According to DFT (PBEsol), the (010) TiMo₂ surface (space group P2₁/m) (film thickness 4.4 Å) has a density of states N(E) averaged over approximately E_F ± 0.2 eV of 1.435 states/eV per atom. At the DFT (PBE) level, the (11-20) surface of PtAs2 (space group P-3m1) (5.4 Å film) shows a density of states N(E) averaged over approximately E_F ± 0.2 eV of 0.500 states/eV per atom.